hydroxylated anatase TiO2(001), with 4.7 terminal OH per nm², reaction O-H* + GaMe3 → O-GaMe2* + CH4 (first ligand exchange), 1.28 nm² cell / transition-state theory on rev-vdW-DF2//r²SCAN+rVV10 (remark: r2SCAN+rVV10 missed its lab check on barriers) / log10 of the rate constant of crossing the barrier in s⁻¹ (from the adsorbed state, 300 °C): 9.4 / log10 of the rate constant of crossing the barrier in s⁻¹ (from the adsorbed state, 400 °C): 9.8
a free-standing (011) film of 6 cation layers cut from polar orthorhombic (Pca21) ZrO2, polar axis c, with 3 H2O taken up on each face and 1 × (H⁺ taken off on the positive face and H⁺ added on the negative face) per 38 Å² cell / one-shot HSE06 on r²SCAN+rVV10 orbitals and geometries (remark: not checked against measurements; some molecules are loosely bound and turn easily; sensitive to the arrangement of H; the k-mesh can miss a band edge) / electron affinity (from the bulk band edge, polarization's positive face): 1.21 eV / electron affinity (from the bulk band edge, polarization's negative face): 1.98 eV